Within r2SCAN on HSE06 geometries, the vacancy-cadmium pair (V_P–Cd_Ga) in zinc-blende gallium phosphide in F-43m, #216 (+1 charge state, S = 1/2, symmetry close to Cs) (remark: this charge is never the stable one) is found to have a net unpaired spin on all cadmium atoms combined of 0.12 electrons, a net unpaired spin on all gallium atoms combined of 0.61 electrons and a net unpaired spin on all phosphorus atoms combined of 0.27 electrons. Within DD-PBE0 on HSE06 geometries, the vacancy-cadmium pair (V_N–Cd_Ga) in wurtzite gallium nitride (+1 charge state, S = 1/2, symmetry close to Cs) (remark: this charge is never the stable one) is found to have a net unpaired spin on all cadmium atoms combined of 0.17 electrons, a net unpaired spin on all gallium atoms combined of 0.45 electrons and a net unpaired spin on all nitrogen atoms combined of 0.38 electrons.